L1₁-ordered PtCu (under 3 GPa) was studied in MEAM (force field) (remark: without LO-TO splitting), where its top optical phonon equals 180 cm-1.
ordered In0.5Ga1.5SSe2 [Cm] was studied in DFT (PBEsol), where its energy of formation equals -0.55 eV/atom.